Q: What does DFT-LDA give for a sheet of tetragonal FeTe in P4/nmm (2 layers)?
A: The near-Fermi-level density of states (DOS, window half-width ≈ 0.2 eV) is 0.821 states/eV per atom, the spin polarisation of the electronic states near the Fermi level is -4.07 % and the largest single-site spin moment (m_max) is 1.904 μ_B.

Task: estimate the DFT (PBEsol) result for the (110) surface plane of orthorhombic LaGaSb2 in #20 (4.3 Å thick) (remark: doubtful).
Answer: near-Fermi-level density of states (DOS, window half-width ≈ 0.2 eV) 0.619 states/eV per atom

Q: What does BLYP give for the (110) surface plane of tetragonal RuCuAl2 in #123 (8.6 Å thick) (remark: doubtful)?
A: The near-Fermi-level density of states (DOS, window half-width ≈ 0.2 eV) is 0.402 states/eV per atom.

Task: estimate the DFT (PBE) result for the (111) surface plane of L12 PdCu3 in #221 (6.3 Å thick) (remark: doubtful).
Answer: near-Fermi-level density of states (DOS, window half-width ≈ 0.2 eV) 0.280 states/eV per atom